First-principles data

LAK ΔSCF on r2SCAN geometries run on amorphous In-Ga-Zn-O (In:Ga:Zn = 2:3:1), O atom (of a hydroxyl; neighbours Ga at 1.90 Å (which has 5 O), In at 2.22 Å (6 O), In at 2.54 Å (4 O); H at 0.977 Å; 0.98 Å from the defect) at interstitial H (charge -1; as a hydroxyl; nearest metals Ga at 2.3 Å, In at 2.7 Å, In at 2.8 Å, In at 3.1 Å and Ga at 3.2 Å) (remark: a learned potential made the glass; it may ionize in a larger cell; metals trap two of the electrons, and in HSE06 such forms are almost never as stable as charge +1; without the cell's charged background, about 0.2 eV higher per unit of positive charge) finished: XPS chemical shift ΔEb of the O 1s level relative to its mean in the defect-free film = 1.78 eV
HSE06 (relaxed in HSE06) + transition-state theory with r2SCAN prefactors run on interstitial H in amorphous In-Ga-Zn oxide (In:Ga:Zn = 2:1:2), mean over sites (remark: a learned potential made the glass; not checked against measurements; leaves out hops that are too fast for the theory, which lowers the mean) finished: log10 of the proton hop rate (s⁻¹) to another O, lowest-barrier hop, charge state +1, 400 °C = 7.8
DFT-r2SCAN run on amorphous In-Ga-Zn-O (In:Ga:Zn = 1:3:6), Zn atom (bonded to 5 O; 3.70 Å from the defect) at interstitial H (charge -1; as H on metal; nearest metals Zn at 1.6 Å, In at 2.2 Å, Zn at 2.6 Å, Ga at 2.7 Å and Ga at 3.1 Å) (remark: not checked against measurements; a learned potential made the glass; usually not the lowest form at this charge; includes a lasting rearrangement of the glass; without the cell's charged background, about 0.2 eV higher per unit of positive charge; with the core hole its sign may differ) finished: initial-state ΔBE(Zn 1s) vs. the Zn mean in the defect-free film = 0.17 eV, initial-state Zn 1s core-level shift (CLS) from the same atom's binding energy in the pristine structure = 0.00 eV
DFT-r2SCAN run on F at the fcc Cu Σ17(410)[001] symmetric tilt grain boundary, one segregated atom for every 0.79 nm² of boundary (remark: only its sign was checked against measurements) finished: free-surface minus interface segregation energy per solute atom (Rice-Wang, negative = embrittling), with the solute at its as-cleaved surface site = -1.26 eV, ΔW_sep (solute at its as-cleaved surface site) = -0.26 J/m2
rev-vdW-DF2//r2SCAN+rVV10 run on hydroxylated bixbyite In2O3(111) with 3.4 bridging OH/nm², reaction O-H* + InEt2(hmds) → O-InEt2* + SiMe3(NHSiMe3) (first ligand exchange; hmds = bis(trimethylsilyl)amido), surface cell area 1.78 nm² (remark: not checked against measurements) finished: adsorption energy before reaction (negative if bound) = -1.58 eV, reaction energy ΔE, separated reactants → separated products = -0.14 eV, reaction energy ΔE, separated reactants → separated products, at the most favorable site found = -1.26 eV, pre-desorption reaction energy, from separated reactants to adsorbed products = -1.62 eV, desorption energy of the gaseous product = 1.48 eV
RPBE-D3(0) on r2SCAN+rVV10 geometries run on one N2 molecule on a suspended 1H-MoS2 monolayer with a MoS₆ vacancy (one Mo plus its six S neighbours), chemisorbed (remark: one such state, which may not be the lowest) finished: m_opp,max within the PAW sphere = 0.42 μ_B, max. local moment magnitude (PAW sphere) = 0.45 μ_B
TASK on r2SCAN+rVV10 geometries run on Pca2_1 Hf0.5Zr0.5O2(111) ferroelectric capacitor with Ir(111) electrodes under short-circuit boundary conditions, 6 cation planes thick, ordered alloy, fcc Ir strained to fit the film, abrupt single-domain model, polarization counted from cubic fluorite, with 1/2 O removed and 1/2 N added for each outermost cation at its top interface, at the top electrode (remark: the same calculation in r2SCAN+rVV10 missed its lab check; includes any change in the interface's bonding) finished: change in electron Schottky barrier height on polarization reversal (P away from minus toward the electrode) = 0.28 eV
TASK run on an N vacancy with added F near the interface of SiO2 on the polar faces of GaN, 5.9 Å into the GaN from interface 2, the N face, (000-1), of GaN against SiO2 (remark: one site in one model; shallow levels aren't counted) finished: q(EF = E_VBM), GaN = 2 e, lowest-energy charge state with the Fermi level at the GaN CBM = 0.00 e